First-principles data

## As2 Cs1 Mg3 P1 Zn1 in Pmm2, -1% biaxial strain in the (010) plane
GAM results
calculated minimum direct energy gap: 1.107 eV